## Ta substituting for Si at the coincidence interface of Si-terminated CoSi2(111) with two sheets of graphene, most stable site, one solute atom per 1.10 nm², matched at 3:7 surface cells, rotated by 10.9°, graphene strained by 0.1% and 0.1%
r2SCAN+rVV10 results
remark: an idealized interface, with no sites tried inside the graphene
nearest Co neighbor distance of the Ta solute: 2.34 Å
nearest Si neighbor distance of the Ta solute: 2.62 Å
Q$_{Bader}$(Ta solute): 1.33 e
Voronoi atomic volume of segregated Ta: 14.3 Å³